Task: estimate the PBEsol on r²SCAN+rVV10 geometries result for a free-standing (001) film of 6 cation layers cut from polar orthorhombic (Pca21) ZrO2 (polar axis c, 1×2 cell, with 2 × (OH⁻ added on the positive face and H⁺ added on the negative face), doped with 1 Ta for Zr and 1 N for O per 53 Å² cell, dopants in the outermost cation layer at the polarization's negative face) (remark: not checked against measurements).
Answer: Ta solution energy with monoclinic TaON as source and monoclinic ZrO2 as sink -0.427 eV per Ta